Calculated properties

Q: What does LDA give for Cs2Sn2Br2Cl3I [Amm2]?
A: The highest zone-center phonon frequency of the computed cell is 243.9 cm⁻¹.